DFT results

According to r2SCAN+SOC, BaCuSn (010) (C2/m) (slab thickness = 8.7 Å) has a work function of 3.26 eV.
At the r2SCAN level, the (010) surface of CaAs2 (Pnma) (7.6 Å film) shows an electron affinity of 3.02 eV.
According to HSE06, Ta$_7$Mo (11$\bar{2}$0) (R$\bar{3}$m) (slab thickness = 6.9 Å) has a density of states within about 0.2 eV of the Fermi level of 0.977 states/eV per atom.
At the r2SCAN level, the (11-20) surface of TiWN2 (P3m1) (7.6 Å film) shows a mean distance to the nearest neighbour of 1.946 Å, a distance between the film's outermost nuclei of 6.794 Å and a shortest distance between two atoms of 1.880 Å.
According to r2SCAN+D3(BJ), Hf$_5$S$_6$Se$_4$ (C2/m) has a mean spacing of the layers of 6.052 Å.
According to LDA, Zr3C2Sn (P63/mmc) has a density of states within about 0.4 eV of the Fermi level of 0.274 states/eV per atom.
At the vdW-DF3-opt2 level, the (110) surface of Ta5Mo4Pt (P4/mmm) (9.1 Å film) (remark: doubtful: it includes the strain energy of another functional's geometry) shows a surface energy of 2.77 J/m².
According to PBEsol, zinc-site magnesium in Ni$_6$Zn$_2$N (P4/mmm) (substituted fraction x = 1/8) has a density of states within about 0.4 eV of the Fermi level of 0.757 states/eV per atom.
At the PET-OMAD-S (machine-learned potential) level, neutral interstitial palladium in CaYPd$_5$Si$_2$ (P4/mmm) (36-atom simulation cell, with respect to the elemental phases) shows a formation energy of 1.72 eV.
At the r2SCAN level, YbNi$_2$Ge$_2$ (I4/mmm) shows a volume of 15.9 Å³ per atom.
At the r2SCAN level, Zn substituting for Sn (site 1 of 3) in Ba2Pt3AgSn4 (P-4m2) (1 in 16) shows a lattice constant a of 4.760 Å, a lattice constant c of 10.81 Å, a mean distance from the doped site to its 4 nearest neighbours of 2.704 Å and a change in volume per atom of -0.725 %.
According to r2SCAN, the (110) surface of MgNb2Rh3 (P4/mmm) (6.2 Å film) has a surface energy of 2.11 J/m².